At the r²SCAN+rVV10 level, Ti4SSe7 in P3m1, trigonal (remark: doubtful: it includes the strain energy of another functional's geometry) shows an enthalpy of formation of -1.19 eV per atom.